Simulation summary

[r²SCAN] 4H-silicon carbide, Ge_{Si} center (site 2 of 2), 1/16 substitution: lattice constant a = 3.087 Å, lattice constant c = 10.11 Å, mean distance from the doped site to its 4 nearest neighbours = 1.952 Å, change in volume per atom = 0.909 %
[r²SCAN] V2Pd2C (R-3m): lattice constant a = 2.854 Å, lattice constant c = 26.27 Å
[r²SCAN] Pd2AuAgSn4 (P2/m): lattice constant a = 5.633 Å, lattice constant b = 4.199 Å, lattice constant c = 7.234 Å
[r²SCAN] ScAlGe (C2/m): lattice constant a = 10.21 Å, lattice constant b = 3.949 Å, lattice constant c = 6.636 Å, density = 4.435 g/cm³, mean distance to the nearest neighbour = 2.648 Å, β of the conventional cell = 126.0 °
[r²SCAN] Ga3PAsSb (Pmn21), Sn_{Ga} center (next to 1 As, 2 P and 1 Sb), 1/12 substitution: lattice constant a = 4.103 Å, lattice constant b = 12.44 Å, lattice constant c = 5.767 Å, mean distance from the doped site to its 4 nearest neighbours = 2.660 Å, change in volume per atom = 3.429 %
[GGA-PBEsol] Co9Se8 (I4/mmm): lattice constant a = 7.178 Å, lattice constant c = 10.15 Å
[GGA-PBEsol] InAlAsSb (Pmmn): lattice constant a = 5.015 Å, lattice constant b = 5.629 Å, lattice constant c = 6.330 Å, density = 6.291 g/cm³, mean distance to the nearest neighbour = 2.824 Å, shortest distance between two atoms = 2.820 Å
[r²SCAN] Ta6AlGe (Pm-3): lattice constant a = 5.164 Å
[r²SCAN] SrTcO3 (Imma): lattice constant a = 5.553 Å, lattice constant b = 7.855 Å, lattice constant c = 5.578 Å
[r²SCAN] Sr4Zn (I4/mmm): lattice constant a = 4.037 Å, lattice constant c = 27.40 Å
[r²SCAN] K2PbHfSe4 (P2/m), Y substituting for Hf, 1 in 4: lattice constant a = 7.410 Å, lattice constant b = 4.154 Å, lattice constant c = 7.922 Å, mean distance from the doped site to its 6 nearest neighbours = 2.906 Å, change in volume per atom = 0.831 %
[r²SCAN] Sn5Ge5Si6 (P3m1): lattice constant a = 4.128 Å, lattice constant c = 27.45 Å
[r²SCAN] PtCu (Pmc21), Au_{Pt} center (next to 9 Cu and 3 Pt), 1/12 substitution: lattice constant a = 3.795 Å, lattice constant b = 8.043 Å, lattice constant c = 5.350 Å, mean distance from the doped site to its 12 nearest neighbours = 2.693 Å, change in volume per atom = 0.616 %
[r²SCAN] Pd9Te16N2 (R3m), far pair: lattice constant a = 11.82 Å, lattice constant c = 16.04 Å, shortest distance between the two N atoms = 5.455 Å
[r²SCAN] Sr6ZnBi2 (P31m): lattice constant a = 8.904 Å, lattice constant c = 5.088 Å
[r²SCAN] mu-phase Ta7Ni6: lattice constant a = 4.895 Å, lattice constant c = 26.78 Å
[r²SCAN] germanium carbide (P3m1), N_{C} center (site 4 of 5), 1/15 substitution: lattice constant a = 3.230 Å, lattice constant c = 13.20 Å, mean distance from the doped site to its 4 nearest neighbours = 2.013 Å, change in volume per atom = -0.080 %
[HSE] RbICl6 (R-3m): lattice constant a = 10.37 Å, lattice constant c = 8.672 Å, density = 2.620 g/cm³, mean distance to the nearest neighbour = 2.598 Å, mean distance from Rb to its 12 nearest neighbours = 3.748 Å
[r²SCAN] PdAuIn4 (P4/mmm): lattice constant a = 4.564 Å, lattice constant c = 6.512 Å, density = 9.337 g/cm³, mean distance to the nearest neighbour = 2.782 Å, shortest distance between two atoms = 2.771 Å
[GGA-PBEsol] Ba2ZnIn (I4/mmm): lattice constant a = 5.786 Å, lattice constant c = 8.210 Å, density = 5.496 g/cm³, mean distance to the nearest neighbour = 3.547 Å, mean distance from Zn to its 8 nearest neighbours = 3.547 Å
[GGA-PBEsol] Co5Ag3 (Imm2): lattice constant a = 2.632 Å, lattice constant b = 17.06 Å, lattice constant c = 4.593 Å, density = 9.958 g/cm³, mean distance to the nearest neighbour = 2.501 Å, shortest distance between two atoms = 2.429 Å
[r²SCAN] Ni4AgCu4Sn3 (Cm), Ga_{Sn} center (next to 2 Ag, 6 Cu and 4 Ni), 1/9 substitution: lattice constant a = 13.77 Å, lattice constant b = 3.695 Å, lattice constant c = 7.760 Å, mean distance from the doped site to its 12 nearest neighbours = 2.649 Å, change in volume per atom = -1.307 %
[r2SCAN+D3(BJ)] TaW3S2Se6 (P-6m2), As_{Se} center (site 1 of 3), 1/18 substitution: lattice constant a = 3.297 Å, lattice constant c = 25.78 Å, mean distance from the doped site to its 3 nearest neighbours = 2.562 Å, change in volume per atom = -0.075 %
[GGA-PBEsol] PbSnSe2 (P2/m): lattice constant a = 8.489 Å, lattice constant b = 6.019 Å, lattice constant c = 9.505 Å
[r²SCAN] WPd3Cu2 (P4/mmm): lattice constant a = 2.776 Å, lattice constant c = 10.78 Å, density = 12.60 g/cm³, mean distance to the nearest neighbour = 2.637 Å, shortest distance between two atoms = 2.594 Å
[rVV10] Hf2ZrVSe8 (P2/m), Nb_{Hf} center (site 1 of 2), 1/4 substitution: lattice constant a = 6.451 Å, lattice constant b = 3.719 Å, lattice constant c = 12.29 Å, mean distance from the doped site to its 6 nearest neighbours = 2.667 Å, change in volume per atom = -0.227 %
[r²SCAN] In2Ga2PAs3 (P-4m2): lattice constant a = 4.122 Å, lattice constant c = 11.72 Å
[r²SCAN] HfGe (Fm-3m), Al_{Ge} center, 1/16 substitution: lattice constant a = 5.421 Å, mean distance from the doped site to its 6 nearest neighbours = 2.755 Å, change in volume per atom = 0.220 %
[r²SCAN] Ga4NP2As (Cm), Te_{P} center (site 2 of 2), 1/8 substitution: lattice constant a = 12.40 Å, lattice constant b = 3.786 Å, lattice constant c = 6.517 Å, mean distance from the doped site to its 4 nearest neighbours = 2.622 Å, change in volume per atom = 3.068 %
[r²SCAN] Ta3B2 (P4/mbm): lattice constant a = 6.183 Å, lattice constant c = 3.287 Å [measured: a = 6.184 Å (U3Si2 type)]
[r²SCAN] NiCu2In (P4/mmm): lattice constant a = 3.707 Å, lattice constant c = 3.884 Å
[r²SCAN] SrTe2 (Pnma): lattice constant a = 8.100 Å, lattice constant b = 4.445 Å, lattice constant c = 11.23 Å